Simulation summary

SrFe2OSe2 in Pmmn, Na substituting for Sr, 1 in 4 | DFT (r2SCAN) (remark: not the ground state) | net spin moment of the cell 33 μB | largest spin moment on one atom 3.387 μB
CsLiFeS2 in Cmme, Br substituting for S, 1 in 12 | N12 | net spin moment of the cell 23 μB | largest spin moment on one atom 3.158 μB
ZnN6 in No. 5, chlorine at the zinc position, 25% Cl-doped | MVS | net spin moment of the cell 1 μB | largest spin moment on one atom 0.177 μB
TiSnPt2Se8, iron at the platinum position (site 1 of 2) in a sheet, 1/6 substitution | mBEEF | net spin moment of the cell 2 μB | largest spin moment on one atom 2.019 μB